Simulation summary

Calculations on a Cl atom (in Cl3MoO; bonded to Mo, and to 2 Rh of the surface) of the adsorbed product of the step MoOCl4 → MoOCl3* + Cl* on adsorbate-free Rh (111) facet (adsorbate coverage of 1.01 per nm²) with r2SCAN+rVV10 (remark: the product may have lower forms) yield a bond length Cl-Mo of 2.63 Å, a shortest bond length Cl-Rh (to the surface) of 2.47 Å, a longest bond length Cl-Rh (to the surface) of 2.53 Å and a height above the adsorbate-free surface's top heavy atom of 2.1 Å.